{"compound": "ordered Si0.5Ge0.5", "space_group": "F-43m, cubic", "system": "Ge knock-on, PKA coordinated by 4 Si, 144-atom supercell, 0 K, recoil direction [1 0.08 0.09], 55° from the direction to a bonded neighbor, impact parameter 1.4 Å with the Si atom 4.4 Å ahead, single trajectory, PKA energy 20.6 eV", "method": "r2SCAN molecular dynamics", "distance of the struck atom from its site (at 59.36 fs) [Å]": 3.42, "distance of the struck atom from its site (at 88.63 fs) [Å]": 3.95, "distance of the struck atom from its site (at 132.4 fs) [Å]": 3.91, "distance of the struck atom from its site (at 196.99 fs) [Å]": 4.17, "distance of the struck atom from its site (at 297.48 fs) [Å]": 5.78, "distance of the struck atom from its site (at 446.68 fs) [Å]": 5.29}
{"compound": "MgO", "space_group": "Fm-3m, cubic", "system": "Mg knock-on, 6-fold coordinated by O, 184 atoms in the cell, 0 K, knock-on direction ≈3° from [211] and 37° from an outward bond vector, O atom 3.5 Å ahead and 1.1 Å off that line, one run with recoil energy 56.3 eV", "method": "r2SCAN molecular dynamics", "distance of the struck atom from its site (at 33.93 fs) [Å]": 3.48, "distance of the struck atom from its site (at 51.24 fs) [Å]": 3.42, "distance of the struck atom from its site (at 76.84 fs) [Å]": 3.32, "distance of the struck atom from its site (at 116.6 fs) [Å]": 3.59, "distance of the struck atom from its site (at 171.35 fs) [Å]": 3.53, "distance of the struck atom from its site (at 257.59 fs) [Å]": 3.22}
{"compound": "Si", "space_group": "Fd-3m, cubic", "system": "Si knock-on, PKA coordinated by 4 Si, 144-atom supercell, 0 K, recoil direction [-1 0.19 0], 47° from the direction to a bonded neighbor, impact parameter 1.5 Å with the Si atom 4.3 Å ahead, single trajectory, PKA energy 22.6 eV", "method": "r2SCAN molecular dynamics", "distance of the struck atom from its site (at 36.92 fs) [Å]": 3.51, "distance of the struck atom from its site (at 56.41 fs) [Å]": 3.85, "distance of the struck atom from its site (at 82.99 fs) [Å]": 3.79}
{"compound": "AlN", "space_group": "P6_3mc, hexagonal", "system": "N knock-on, WZ, 4 bonds to Al, 192-atom cell, 0 K, knock-on ≈3° off [10-10], 59° from head-on with a bonded atom, impact parameter b = 0.5 Å to Al 3.6 Å ahead, E_PKA = 15.7 eV, single run", "method": "r2SCAN molecular dynamics", "distance of the struck atom from its site (at 2.29 fs) [Å]": 0.33, "distance of the struck atom from its site (at 3.83 fs) [Å]": 0.55, "distance of the struck atom from its site (at 5.39 fs) [Å]": 0.75, "distance of the struck atom from its site (at 7.88 fs) [Å]": 1.06, "distance of the struck atom from its site (at 11.59 fs) [Å]": 1.44, "distance of the struck atom from its site (at 17.26 fs) [Å]": 1.87}
{"compound": "SiC", "space_group": "F-43m", "system": "recoiling C atom, bonded to 4 Si, 184-atom cell at 0 K, kicked along [0.75 0.4 1], 54° from pointing at a bonded neighbour, on a line that passes 1.0 Å from the C atom 2.9 Å ahead, one trajectory after a recoil of 27.1 eV", "method": "r2SCAN molecular dynamics", "distance of the struck atom from its site (at 23.74 fs) [Å]": 3.36, "distance of the struck atom from its site (at 36.39 fs) [Å]": 4.28, "distance of the struck atom from its site (at 55.94 fs) [Å]": 4.82, "distance of the struck atom from its site (at 82.42 fs) [Å]": 4.80, "distance of the struck atom from its site (at 121.81 fs) [Å]": 5.09, "distance of the struck atom from its site (at 181.83 fs) [Å]": 5.80}
{"compound": "SiO2", "system": "Si knock-on, α-quartz structure, PKA coordinated by 4 O, 180-atom supercell, T = 0 K, recoil directed toward a bonded neighbor ~3° off that bond axis, 3° from the direction to a bonded atom and 109° from the c axis, impact parameter 0.1 Å to the O atom 1.6 Å ahead, single trajectory at a PKA energy of 29.7 eV", "method": "r2SCAN molecular dynamics", "distance of the struck atom from its site (at 3.94 fs) [Å]": 0.52, "distance of the struck atom from its site (at 5.61 fs) [Å]": 0.65, "distance of the struck atom from its site (at 7.39 fs) [Å]": 0.73, "distance of the struck atom from its site (at 11.34 fs) [Å]": 0.78, "distance of the struck atom from its site (at 16.8 fs) [Å]": 0.79, "distance of the struck atom from its site (at 24.62 fs) [Å]": 0.73}
{"compound": "GaAs", "space_group": "F-43m, cubic", "system": "As knock-on, 24.8 eV transferred to an atom coordinated to 4 Ga, single event, 144 atoms per cell, 0 K, initial momentum along [-0.08 -1 -0.75], 33° off the direction to a bonded atom, As lying 4.0 Å downrange at a lateral offset of 0.6 Å", "method": "r2SCAN molecular dynamics", "distance of the struck atom from its site (at 5.55 fs) [Å]": 0.44, "distance of the struck atom from its site (at 8.46 fs) [Å]": 0.66, "distance of the struck atom from its site (at 13.12 fs) [Å]": 0.99, "distance of the struck atom from its site (at 18.35 fs) [Å]": 1.32, "distance of the struck atom from its site (at 27.89 fs) [Å]": 1.84, "distance of the struck atom from its site (at 40.5 fs) [Å]": 2.45}
{"compound": "Ge", "space_group": "Fd-3m, cubic", "system": "Ge knock-on, 4-fold coordinated by Ge, 144 atoms in the cell, 0 K, knock-on direction ≈3° from [100] and 52° from an outward bond vector, Ge atom 1.5 Å ahead and 1.9 Å off that line, one run with recoil energy 17.2 eV", "method": "r2SCAN molecular dynamics", "distance of the struck atom from its site (at 663.73 fs) [Å]": 5.55}